DFT results

Calculations on AlOPSe2Te in P1 with LDA (remark: doubtful: it includes the strain energy of another functional's geometry) yield a formation energy per atom of -0.8 eV atom⁻¹.

Calculations on As2Cs2Ga2O in C2/m (applied [100]–[010] shear of +4.5%) with HSE06 (remark: without LO-TO splitting) yield a highest optical phonon frequency at Γ of 648 1/cm.

Calculations on potassium metaniobate in R-3 with SCAN yield a calculated VBM–CBM gap of 4.5 eV.

With HSE06, we obtain for nickel orthogermanate in Fd-3m (remark: without LO-TO splitting) a highest optical phonon frequency at Γ of 771 1/cm.